Calculated properties

## L21 Ni$_2$ZnGe
r2SCAN results
volume: 11.8 Å³ per atom

## indium gallium aluminum antimonide (InGa$_2$AlSb$_4$) [P1]
MACE-MPA-0 (machine-learned potential) results
volume: 31.3 Å³ per atom

## Ge11 Si4 Sn1 [Pm], under biaxial strain of +1% in the (010) plane
GFN1-xTB (tight binding) results
volume: 24.4 Å³ per atom

## calcium cadmium zinc oxide (CaCd$_2$ZnO$_4$) [P1]
MACE-MPA-0 (machine-learned potential) results
volume: 15.9 Å³ per atom